{"compound": "ZnAl2SiN4", "space_group": "#121", "system": "in the unit cell of ZnAl2GeN4", "method": "r²SCAN", "remark": "without LO-TO splitting", "maximum zone-center phonon frequency (no LO-TO splitting) [1/cm]": 779}
{"compound": "Ni4BP", "space_group": "P4/mmm", "method": "HSE06", "remark": "doubtful: it includes the strain energy of another functional's geometry", "heat of formation [eV atom⁻¹]": -0.31}
{"compound": "francium cesium platinum hydride (FrCsPtH2)", "space_group": "#63", "method": "r²SCAN", "static dielectric constant κ": 9.9}
{"compound": "barium rhodium arsenide (BaRhAs2)", "space_group": "#166", "method": "r²SCAN", "heat of formation [eV atom⁻¹]": -0.86}